Calculated properties

DFT-HSE06 run on wurtzite BeO [P6₃mc], F incorporated on the O sublattice neighboring a Be vacancy defect, energetically preferred configuration in each charge state (remark: the spin is unsure; not checked against measurements) finished: Fermi level above EV at which the stable charge state changes between +1 and 0, for a hydrostatic volume change of -1.5% = 1.168 eV, Fermi level above EV at which the stable charge state changes between +1 and 0, for a hydrostatic volume change of +1.5% = 1.165 eV, defect level E(+1/0) − Ev, (001) biaxial strain of -2% = 1.099 eV, defect level E(+1/0) − Ev, (001) biaxial strain of +2% = 1.097 eV, (+1/0) charge transition level above the VBM at -1% strain under uniaxial stress along [100], most favorable defect orientation = 1.167 eV, (+1/0) charge transition level above the VBM at +1% strain under uniaxial stress along [100], most favorable defect orientation = 1.146 eV
DFT-HSE06 run on 4H-CSi, F incorporated on the C sublattice neighboring vanadium incorporated on the Si sublattice, energetically preferred configuration in each charge state (remark: its two charges lie on unlike sites or axes; not checked against measurements) finished: Fermi level above EV at which the stable charge state changes between +2 and 0, for a hydrostatic volume change of -1.5% = 1.533 eV, Fermi level above EV at which the stable charge state changes between +2 and 0, for a hydrostatic volume change of +1.5% = 1.509 eV, defect level E(+2/0) − Ev, (001) biaxial strain of -2% = 1.248 eV, defect level E(+2/0) − Ev, (001) biaxial strain of +2% = 1.569 eV, (+2/0) charge transition level above the VBM at -1% strain under uniaxial stress along [100], most favorable defect orientation = 1.377 eV, (+2/0) charge transition level above the VBM at +1% strain under uniaxial stress along [100], most favorable defect orientation = 1.495 eV